Simulation summary

transition-state theory on r2SCAN+rVV10 run on amorphous SiO2 with 4.1 OH/nm², methanesulfonic acid adsorbed, 1.45 nm² supercell, gas pressure 10 Pa (remark: not checked against measurements; one patch of a glass that a learned potential made; the slab has a lower form) finished: base-10 logarithm of the equilibrium fractional coverage of the intact adsorbate at 250 °C, without reactions = -2.7
HISS + one-dimensional multiphonon theory with HSE06 coupling run on monoclinic GaInO4Zn (space group P2/m), complex of the H interstitial and a Li-on-Zn substitution, cation-ordered structure, total magnetic moment 1 μB for q = +1 and 0 μB for q = 0 (remark: from an extrapolated curve; such values missed their lab check badly, and real capture can be far faster) finished: direct multiphonon-emission cross section for valence-band hole capture at 300 K, q = 0 = 1.5e-15 cm²
r2SCAN on r2SCAN+rVV10 geometries run on pristine Ru(0001), Si atom (bonded to H and 3 N) of intact adsorbed SiH(NMe2)3, adsorbed at an areal density of 0.99/nm² (remark: at best metastable, as a reacted form is lower) finished: Q_Bader of Si (ground state) = 2.82 e, net Bader charge of the core-ionized silicon atom, core-hole charge included = 2.21 e, Bader electron gain ΔN of the adsorbate in response to core ionization (overestimates the transferred charge) = 0.80
r2SCAN+rVV10 run on Si(001)-(2×1) surface terminated with hydrogen except at the reaction site, band of the umbrella of GeH3 bonded to Ge (one mode per cell) at the reacting site before the step GeH3* → GeH* + H2(g) (at the two atoms of one dimer (Ge-GeH3 and Ge-H)), cell covering 2.4 square nanometres finished: harmonic vibrational wavenumber ν̃ = 766 cm^-1, harmonic vibrational frequency upon H-to-D isotopic substitution = 550 cm^-1